Simulation summary

Formula; Symmetry; Functional; Remark; Net moment [μB/atom]
In2Te5(I); -; r²SCAN+rVV10; -; 0.00
CsAg2Fe3F12; P1; r²SCAN; -; 0.00
Zn2Au2O3; No. 13; r²SCAN; -; 0.00
Pb4ZrTi3O12; No. 107; r²SCAN+rVV10; -; 0.00
MgFe2Al2HfV2O12; No. 1; r²SCAN+U; -; 0.30
Cr4Ti5Si3O20; No. 1; r²SCAN+U; the magnetic order is undecided; 0.12
AuVCl6; No. 14; r²SCAN+U+rVV10; the magnetic order is undecided; 0.25
MgSnN2; No. 166; r²SCAN+rVV10; -; 0.00
LaHfCoSi; No. 11; r²SCAN; -; 0.24
Pd5As3; Pnma; r²SCAN+rVV10; -; 0.00
2H-BaCoO3; -; r²SCAN+U; the magnetic order is undecided; 0.20
KBa2SrCrTiRu2O12; No. 11; r²SCAN; -; 0.00